Simulation summary

1. monoclinic V₂Sn₃Se₁₀ (C2/m), ultrathin sheet, number of layers: 1: r²SCAN+D3(BJ) electronic density of states near the Fermi level (within about 0.2 eV) 0.293 states/eV per atom, spin polarisation near the Fermi level 73.74 %, highest spin magnetic moment among all atomic sites 1.332 μ_B
2. LiSn3BiTe5 (R3m), (11-20) surface, 4.4 Å film: PBEsol EA 3.77 eV
3. monoclinic ordered In₀.₂Ga₀.₈P₀.₄Sb₀.₆ (Cm), S_{Sb} defect (next to 2 Ga and 2 In), 1/9 substitution: HISS electronic density of states near the Fermi level (within about 0.4 eV) 0.139 states/eV per atom
4. tetragonal ordered RhNiAs₀.₅P₀.₅ (P4mm): r²SCAN-L atomic volume 12.7 Å3/atom